compound  case  method  remark  Q_Bader of O (ground state) [e]  net Bader charge of the core-ionized oxygen atom, core-hole charge included [e]
low-cristobalite SiO2 (101) facet terminated by single silanols at 4.9/nm²  surface O atom (bonded to Si, and to N of the adsorbate; 0.1 Å below the adsorbate-free surface's top heavy atom) beside reacted NH (turned into NH2 (with H from the slab, on O)), surface coverage 0.61 nm⁻²  r2SCAN on r2SCAN+rVV10 geometries  other products may be lower  -1.03  -0.57